DFT results

TiNiAl2 (space group P3m1) by vdW-DF-cx (remark: doubtful: it includes the strain energy of another functional's geometry) => heat of formation -0.21 eV per atom
Mg3Sc4Cu (space group P4/mmm) by r2SCAN+D3(BJ) (remark: doubtful: it includes the strain energy of another functional's geometry) => heat of formation -0.09 eV per atom
BaSr2Ru3O9 (space group R3m) by r2SCAN meta-GGA => heat of formation -2.02 eV per atom
Sb2SnTeSe4 (space group P1) by rev-vdW-DF2 => heat of formation -0.13 eV per atom